Computed values

## heavily Zn-doped 4H-SiC (P6_3mc) with 6.25% substitution on the Si sublattice (3.0×10²¹ cm⁻³), periodic array of neutral dopants, site beside 4 C (hexagonal), at the undoped r2SCAN lattice, site symmetry 3m, no spin-orbit coupling
r²SCAN results
remark: not checked against measurements; another form is close in energy, and other methods may prefer it; its carriers are neither clearly free nor bound; the valence band edge is ill-defined
calculated mean energy of the lowest minority-spin impurity band in the gap (above the valence band edge): 0.08 eV
calculated bottom of the lowest minority-spin impurity band in the gap (above the valence band edge): -0.18 eV
calculated top of the lowest minority-spin impurity band in the gap (above the valence band edge): 0.87 eV
filling of the lowest minority-spin impurity band in the gap: 77 %
share on Zn of the lowest minority-spin impurity band in the gap: 18 %
share on Zn's neighbors of the lowest minority-spin impurity band in the gap: 44 %